Simulation summary

Within rev-vdW-DF2, P substituting for one Ru atom at a depth of 4.6 Å in Ru(10-10) (remark: this method missed its lab check on pure metals) is found to have a ΔE<sub>sub</sub> (P from PH<sub>3</sub>(g) − 3/2 H<sub>2</sub>(g), Ru to Ru(s)) of 0.29 eV. Pt in place of one Ir atom in the top plane of the Ir(100) surface was studied in r²SCAN+rVV10 on rescaled rev-vdW-DF2 geometries (remark: the same calculation in rev-vdW-DF2 missed its lab check on pure metals; the real surface reconstructs, unlike this one), where its E<sub>f</sub>(Pt_Ir) with respect to solid Pt and Ir equals -0.50 eV and its impurity segregation energy, E(this site) − E(same site type 3.8 Å deep) equals -0.68 eV. Within r²SCAN+rVV10 on rescaled rev-vdW-DF2 geometries, substitutional Sb on one Al site 1.1 Å below the Al-terminated Al<sub>3</sub>Ti(110) surface (remark: the same calculation in rev-vdW-DF2 missed its lab check on pure metals) is found to have a ΔE<sub>sub</sub> (Sb from SbH<sub>3</sub>(g) − 3/2 H<sub>2</sub>(g), Al to Al(s)) of -1.43 eV and an impurity segregation energy, E(this site) − E(same site type 4.0 Å deep) of -0.62 eV. Within rev-vdW-DF2, one indium atom replacing silicon 4.2 Å into CsCl-type RuSi from the (110) facet terminated by ruthenium and silicon (remark: this method missed its lab check on pure metals) is found to have a ΔE<sub>sub</sub> (In from InH<sub>3</sub>(g) − 3/2 H<sub>2</sub>(g), Si to Si(s)) of 0.07 eV. Si substituted at the Ta position in non-crystalline Ta<sub>50</sub>Si<sub>20</sub>N<sub>30</sub> (site average) was studied in DFT-r2SCAN (remark: not checked against measurements; a learned potential made the glass), where its energy of substitution with Si and Ta chemical potentials taken from the bulk elements equals 1.66 eV. Within r²SCAN+rVV10 on rescaled rev-vdW-DF2 geometries, substitutional As at the Ti site 1.8 Å below the Si-terminated C54-TiSi<sub>2</sub>(111) surface (c > b > a cell setting, As does not stay on the site when relaxed) (remark: the same calculation in rev-vdW-DF2 missed its lab check on pure metals; the clean surface is partly reconstructed; metastable, as the impurity lies lower away from the site) is found to have a ΔE<sub>sub</sub> (As from AsH<sub>3</sub>(g) − 3/2 H<sub>2</sub>(g), Ti to Ti(s)) of 2.62 eV and an impurity segregation energy, E(this site) − E(same site type 4.7 Å deep) of -1.48 eV. substitutional P at the Co site 4.1 Å below the Al/Co-terminated CoAl(110) surface was studied in r²SCAN+rVV10 on rescaled rev-vdW-DF2 geometries (remark: the same calculation in rev-vdW-DF2 missed its lab check on pure metals; the slab may have a lower magnetic state), where its substitution energy ΔE<sub>sub</sub> (P source: PH<sub>3</sub> gas minus 3/2 H<sub>2</sub>, Co sink: bulk ferromagnetic Co) equals 2.48 eV. Within BEEF-vdW on rescaled rev-vdW-DF2 geometries, Ta in place of one Si atom 0.6 Å below the Si-terminated hexagonal MoSi2(10-11) surface (remark: the same calculation in rev-vdW-DF2 missed its lab check on pure metals) is found to have an E<sub>f</sub>(Ta_Si) with respect to solid Ta and Si of 1.01 eV and an impurity segregation energy, E(this site) − E(same site type 4.5 Å deep) of -0.73 eV. oxygen incorporated substitutionally at one lattice site 3.4 Å into ferromagnetic nickel from its (100) surface (O does not stay on-site when relaxed) was studied in rev-vdW-DF2 (remark: this method missed its lab check on pure metals), where its substitutional formation energy (O from H<sub>2</sub>O(g) − H<sub>2</sub>(g), Ni to ferromagnetic solid Ni) equals 2.96 eV and its impurity segregation energy, E(this site) − E(same site type 5.2 Å deep) equals 0.01 eV. In in place of one Si atom in the top plane of the Si-terminated tetragonal WSi2(112) surface was studied in r²SCAN+rVV10 on rescaled rev-vdW-DF2 geometries (remark: the same calculation in rev-vdW-DF2 missed its lab check on pure metals), where its ΔE<sub>sub</sub> (In from InH<sub>3</sub>(g) − 3/2 H<sub>2</sub>(g), Si to Si(s)) equals -2.21 eV and its impurity segregation energy, E(this site) − E(same site type 4.4 Å deep) equals -2.54 eV. W in place of one Cu atom 3.7 Å below the Cu(110) surface was studied in rev-vdW-DF2 (remark: this method missed its lab check on pure metals), where its E<sub>f</sub>(W_Cu) with respect to solid W and Cu equals 2.06 eV. Mn substituting for one W atom at a depth of 2.2 Å in W(110) was studied in BEEF-vdW on rescaled rev-vdW-DF2 geometries (remark: the same calculation in rev-vdW-DF2 missed its lab check on pure metals), where its Mn-for-W replacement energy relative to a single Mn atom in vacuum and solid W equals -2.84 eV and its impurity segregation energy, E(this site) − E(same site type 4.4 Å deep) equals -0.07 eV. Pt in place of one Si atom 4.1 Å below the Si-terminated NbSi2(10-12) surface was studied in BEEF-vdW on rescaled rev-vdW-DF2 geometries (remark: the same calculation in rev-vdW-DF2 missed its lab check on pure metals), where its E<sub>f</sub>(Pt_Si) with respect to solid Pt and Si equals 1.21 eV. Within BEEF-vdW on rescaled rev-vdW-DF2 geometries, substitutional Sb on one Si site 4.2 Å below the Si-terminated TaSi<sub>2</sub>(10-12) surface (remark: the same calculation in rev-vdW-DF2 missed its lab check on pure metals) is found to have a ΔE<sub>sub</sub> (Sb from SbH<sub>3</sub>(g) − 3/2 H<sub>2</sub>(g), Si to Si(s)) of 0.46 eV. Within DFT-r2SCAN, Ag substituted at the Cu position in non-crystalline Cu<sub>50</sub>Ta<sub>50</sub> (site average) (remark: not checked against measurements; a learned potential made the glass; only 2 sites gave a value) is found to have an energy of substitution with Ag and Cu chemical potentials taken from the bulk elements of 0.96 eV. the PtSi(011) slab with one B atom substituted at the Pt site 1.0 Å below its Si-terminated surface (lattice parameters b < a < c) was studied in RPBE on rescaled rev-vdW-DF2 geometries (remark: the same calculation in rev-vdW-DF2 missed its lab check on pure metals; a host atom moved far off its site), where its ΔE<sub>sub</sub> (B from BH<sub>3</sub>(g) − 3/2 H<sub>2</sub>(g), Pt to Pt(s)) equals 1.55 eV and its impurity segregation energy, E(this site) − E(same site type 4.0 Å deep) equals -0.11 eV. Within r²SCAN+rVV10 on rescaled rev-vdW-DF2 geometries, Pd(100) with one top-layer Pd atom replaced by Pt (remark: the same calculation in rev-vdW-DF2 missed its lab check on pure metals) is found to have an E<sub>f</sub>(Pt_Pd) with respect to solid Pt and Pd of 0.07 eV and an impurity segregation energy, E(this site) − E(same site type 3.9 Å deep) of 0.19 eV. Within rev-vdW-DF2, substitutional Zr at the Ni site 4.0 Å below the Ni/Si-terminated NiSi(111) surface (lattice parameters b < a < c) (remark: this method missed its lab check on pure metals; metastable, as a structure with a displaced host atom lies lower) is found to have an E<sub>sub</sub> (Zr from Zr(s), Ni to FM Ni(s)) of 1.90 eV. B substituting for one Nb atom at a depth of 2.2 Å in Nb(110) was studied in r²SCAN+rVV10 on rescaled rev-vdW-DF2 geometries (remark: the same calculation in rev-vdW-DF2 missed its lab check on pure metals), where its ΔE<sub>sub</sub> (B from BH<sub>3</sub>(g) − 3/2 H<sub>2</sub>(g), Nb to Nb(s)) equals -0.07 eV and its impurity segregation energy, E(this site) − E(same site type 4.6 Å deep) equals -0.26 eV. substitutional Ru at a lattice site 4.5 Å below the stepped Rh(211) surface was studied in BEEF-vdW on rescaled rev-vdW-DF2 geometries (remark: the same calculation in rev-vdW-DF2 missed its lab check on pure metals), where its E<sub>f</sub>(Ru_Rh) with respect to solid Ru and Rh equals 0.06 eV. Within RPBE on rescaled rev-vdW-DF2 geometries, Cu in place of one Ni atom 0.7 Å below the Ni-terminated δ-Ni2Si(100) surface (axes b < a < c) (remark: the same calculation in rev-vdW-DF2 missed its lab check on pure metals; the clean slab may be magnetic) is found to have an E<sub>sub</sub> (Cu from Cu(s), Ni to FM Ni(s)) of 0.40 eV. Within RPBE on r²SCAN geometries, Ru on Ta's site in amorphous Ru37Ta37N26 (mean over sites) (remark: not checked against measurements; a learned potential made the glass; only 2 sites gave a value) is found to have an energy of substitution with Ru and Ta chemical potentials taken from the bulk elements of 2.17 eV. substitutional Sb on one Si site 1.5 Å below the Si-terminated IrSi(011) surface (lattice parameters b < a < c) was studied in rev-vdW-DF2 (remark: this method missed its lab check on pure metals; metastable, as the impurity lies lower away from the site), where its ΔE<sub>sub</sub> (Sb from SbH<sub>3</sub>(g) − 3/2 H<sub>2</sub>(g), Si to Si(s)) equals 0.07 eV. Within BEEF-vdW on rescaled rev-vdW-DF2 geometries, the CoSi<sub>2</sub>(111) slab with one Ag atom substituted at the Co site 3.8 Å below its Si-terminated surface (remark: the same calculation in rev-vdW-DF2 missed its lab check on pure metals; the thin clean slab is slightly more stable with its upper planes slid) is found to have an E<sub>sub</sub> (Ag from Ag(s), Co to FM Co(s)) of 3.09 eV.